Simulation summary

When a neutral Y atom on Ga's site in clean GaN(0001) surface with gallium adatoms in a (2×2) arrangement (1.05 nm² simulation cell) is calculated with r2SCAN+rVV10 (remark: this method missed its lab check; includes a rearrangement of the surface), the E_seg (atomic layer 5 → adatom-bearing site in layer 1, negative = favorable) is -0.28 eV, the E_seg from atomic layer 5 to a 3-fold surface-layer site (negative if favourable) is -1.92 eV and the energy of segregation to atomic layer 3 from atomic layer 5 (negative values favor segregation) is -0.02 eV.
We ran RPBE//r2SCAN+rVV10 on a neutral As atom on N's site in clean GaN(000-1) surface with gallium adatoms in a (2×2) arrangement (1.05 nm² simulation cell) (remark: r2SCAN+rVV10 missed its lab check) and found that its E_seg (atomic layer 5 → adatom-bearing site in layer 1, negative = favorable) is -2.51 eV, its E_seg from atomic layer 5 to a 3-fold surface-layer site (negative if favourable) is -2.29 eV and its energy of segregation to atomic layer 3 from atomic layer 5 (negative values favor segregation) is -1.64 eV.